Simulation summary

- Pt diffusion along the coincidence interface of Cu(111) with β-Si3N4(0001), 9:1 supercell match, relative rotation 0°, with the strain (-0.3% and -0.3%) applied to Si3N4: RPBE (remark: the same calculation in r2SCAN missed its lab check; an idealized interface; may depend on the cell's width) Em(Pt_i) along [-101], interstitial or interstitialcy 1.97 eV, Em(Pt_i) along [1-21], interstitial or interstitialcy 1.97 eV